First-principles data

formula	space group	method	remark	energy of mixing from Tl3Ga3Se5Te and Tl3Al3Se5Te in the Cm structure [meV/atom]
monoclinic Tl₃AlGa₂Se₅Te	#8	revPBE+D3(BJ)	doubtful: it includes the strain energy of another functional's geometry	-3.792